Computed values

a-In–Ga–Zn–O with cation ratio In:Ga:Zn = 10:1:1, O atom (bonded to 2 In, 1 Ga and 1 Zn; 2.99 Å from the defect) at an O vacancy with one H 2.5 Å away (charge -1; as H on metal; the missing O was bonded to 3 In and 1 Ga; the metals nearest to the vacant site are Ga at 1.6 Å, In at 2.1 Å, In at 2.2 Å, In at 2.4 Å and In at 3.6 Å) by LAK on r²SCAN geometries (remark: such values missed their lab check; a learned potential made the glass; the structure isn't a minimum in HSE06; metals trap two of the electrons, and in HSE06 such forms are almost never as stable as charge +1) -> C_Q(¹⁷O) -2.35 MHz
SiH<sub>4</sub>* → SiH<sub>3</sub>* + H* on Ni/Si-terminated NiSi(111) with 1.9 Me-amd per nm², 1.54 nm² cell, Me-amd: N,N'-dimethylacetamidinate by harmonic transition-state theory on r²SCAN+rVV10//rev-vdW-DF2 (remark: the same calculation in rev-vdW-DF2 missed its lab check on clean surfaces' barriers; an adsorbed state may be short-lived; the search may have missed a lower arrangement of the layer) -> log10 of the forward rate constant in s⁻¹ at 200 °C 9.5, log10 of the forward rate constant in s⁻¹ at 300 °C 9.7, log10 of the forward rate constant in s⁻¹ at 400 °C 9.8
CH<sub>3</sub>O adsorbed on the (0001) face of ruthenium with an existing adlayer of 2.5 acac/nm², 1.59 nm² cell, acac: acetylacetonate by optB88-vdW//rev-vdW-DF2 (remark: the same calculation in rev-vdW-DF2 missed its lab check on clean surfaces; the clean surface's cell may differ in width) -> change in adsorption energy relative to the clean surface (positive = weaker binding) 0.04 eV
reaction CH<sub>3</sub>CHCH<sub>2</sub>* → CH<sub>2</sub>CHCH<sub>2</sub>* + H* on Si-terminated IrSi(011) (axes b < a < c) precovered with 15.3 Si per nm², simulation cell of 1.57 nm² in the surface plane by optB88-vdW//rev-vdW-DF2 (remark: the same calculation in rev-vdW-DF2 missed its lab check on clean surfaces' barriers; the barrier may be too high, as the path starts above the reactants' lowest state; the layer is metastable) -> transition-state energy referenced to the vapor-phase reactant -0.21 eV, difference in gas-referenced transition-state energy between the covered and clean surfaces (covered − clean) 0.24 eV
zinc-blende InP (F-43m), O on P's site next to Si on In's site, charge +1, spin 1/2, about Cs symmetry, nucleus: In with 3 P at 2.54 to 2.56 Å, with the most spin, mean of 2 alike by PBEsol on HSE06 geometries (remark: this charge is never the stable one; the isotropic part lacks core polarization) -> A<sub>iso</sub>(¹¹⁵In) 788 MHz, axial hyperfine parameter b for indium-115 (with A∥ = a + 2b) 60.6 MHz
complex of one oxygen vacancy and 2 fluorine atoms near the a-La<sub>2</sub>O<sub>3</sub>/a-HfO<sub>2</sub> interface, d<sub>int</sub> = 0.5 Å (in a-HfO<sub>2</sub>, from interface #1) by r2SCAN (remark: one site in one model; includes a wider rearrangement of the stack; not checked against measurements) -> total binding energy with respect to 2 isolated F atoms (positive = stable), with the charge state held at 0 13.80 eV, binding energy of 2 F relative to free atoms (positive = bound), with the Fermi level at the conduction band minimum of amorphous La<sub>2</sub>O<sub>3</sub> 13.57 eV
O monomer on Al(100) by PBEsol (remark: not checked against measurements; the adatom is metastable, as it's lower once it enters or rearranges the surface; the adatom is partly embedded, or the surface buckles under it) -> adatom adsorption energy, E<sub>ads</sub> = E(slab+atom) − E(slab) − E(atom) -7.305 eV
gaseous CuCl(NCMe), name: (acetonitrile)chlorocopper by B2GP-PLYP-D3(BJ)//ωB97X-D3(BJ) (remark: not checked against measurements) -> anion vertical detachment energy (after anion rearrangement) 2.45 eV
amorphous oxide of In and Ga in the atomic ratio 1:2, In atom (bonded to 6 O; to 5 O without the defect; 2.28 Å from the defect) at an O vacancy holding two H (charge +2; as one H on metal and a hydroxyl; the missing O was bonded to 2 In and 1 Ga; nearest metals Ga at 1.9 Å, In at 2.3 Å, In at 2.4 Å, In at 3.4 Å and Ga at 3.5 Å) by HSE06 on r²SCAN geometries (remark: such values missed their lab check, which had only other elements; a learned potential made the glass; includes a lasting rearrangement of the glass) -> ¹¹⁵In NMR quadrupolar coupling parameter C_Q -298 MHz
α-AlF<sub>3</sub>(11-20) surface, reaction AlI2* + F* + SiI4(g) → AlI3* + SiFI3(g) at a top Al atom (originally bonded to 5 F), lateral cell area of 1.39 nm² by RPBE//r²SCAN+rVV10 (remark: not checked against measurements; a state may be metastable) -> ΔE<sub>rxn</sub> for the ligand-uptake step 0.91 eV
surface reaction Ni(CH<sub>2</sub>CHCH<sub>2</sub>)<sub>2</sub>(a) → Ni(CH<sub>2</sub>CHCH<sub>2</sub>)(a) + CH<sub>2</sub>CHCH<sub>2</sub>(a) on Si-terminated NiSi<sub>2</sub>(111) with Cl preadsorbed at 7.8 atoms nm⁻², simulation cell of 1.15 nm² in the surface plane by rev-vdW-DF2 (remark: the surface itself rearranges; the layer rearranges into a higher form than its reference, and a lower one may exist) -> Ni–C distance in the transition state, breaking bond 2.71 angstrom, modulus of the imaginary harmonic frequency of the transition structure on a rigid slab 39 cm-1, Bader charge on the adsorbate in the transition state (net) 0.11 e, zero-point vibrational energy correction to the forward reaction barrier 0.02 eV
rupture of the Si–N linkage of Si(NH<sub>2</sub>)<sub>2</sub>(OH)–NHSiH<sub>3</sub> (a molecular model of silicon nitride) on reaction with the F⁻ ion in water, +1 explicit H2O, [etchant] = 1 M, associative route by r²SCAN-D4/SMD//B3LYP-D4 (remark: this method missed its lab check; in ωB97M-V/SMD it lies below a neighboring minimum, so is no barrier from that side; with so few waters the separated reactants lie too high, so the etchant seems too reactive) -> Gibbs free energy change from the isolated reactants to the third transition state (coupled Si-N cleavage and H transfer) at 25 °C 35.0 kJ/mol
α-cristobalite SiO<sub>2</sub>(101) with a surface OCH<sub>3</sub> density of 4.9 nm⁻², etch step (*O)3Si(OCH3) + HF(g) + NH3(g) → (*O)2SiF(OCH3) + *OH + NH3(g) (HF breaking the Si-O back bond, with NH3 as the proton's relay), periodic slab with a lateral area of 1.63 nm² by HSE06-D3(BJ)//r²SCAN+rVV10 with a CCSD(T) cluster correction (remark: r2SCAN+rVV10 missed its lab check on barriers) -> activation energy E<sub>a</sub> with respect to the adsorbed reactant state 1.05 eV, E<sub>TS</sub> (relative to separated reactants) 0.12 eV, activation energy E<sub>a</sub> of the reverse reaction from an intermediate 0.19 eV
zinc-blende GaP (F-43m, #216), zinc–oxygen defect pair (Zn<sub>Ga</sub>–O<sub>P</sub>), minimum-energy configuration at every charge state by HSE06 (remark: not checked against measurements) -> relaxation volume of the defect with charge 0 -12.0 Å^3, dE_f/dε for biaxial strain in the (001) plane, tension positive, q = 0 75 meV/%, strain derivative of the defect formation energy for uniaxial stress along [110] (tensile strain positive), charge state 0, minimum over defect orientations 9 meV/%, maximum ∂E<sub>form</sub>/∂ε over orientations, uniaxial tension along [110] with lateral relaxation, charge state 0 64 meV/%
a-In–Ga–Zn–O with cation ratio In:Ga:Zn = 1:1:4, O atom (bonded to 1 In, 1 Ga and 1 Zn; 3.62 Å from the defect) at an O vacancy holding one H (charge -1; as H on metal; the missing O was bonded to 1 In and 2 Zn; nearest metals Zn at 1.6 Å, Zn at 1.8 Å, In at 1.8 Å, In at 2.8 Å and Zn at 2.8 Å) by r2SCAN (remark: such values missed their lab check; a learned potential made the glass; metals trap two of the electrons, and in HSE06 such forms are almost never as stable as charge +1; the sign means little, as η is near 1) -> C_Q(¹⁷O) 4.52 MHz, electric field gradient asymmetry parameter 0.95
glassy Nb<sub>2</sub>O<sub>5</sub>, reaction Nb-O + H2 → Nb-H + H-O of one molecule with one Nb-O bond, 3-bond average, typical sites by rev-vdW-DF2 on r²SCAN+rVV10 geometries (remark: the same calculation in r2SCAN+rVV10 missed its lab check on reaction energies; a learned potential made the glass; the search is unsure in glasses with a metal; reducing the cations instead may be far more favourable; at some sites the attacked bond doesn't fully break) -> ΔE<sub>rxn</sub> (vs. free molecule + empty glass, negative = favourable) 1.14 eV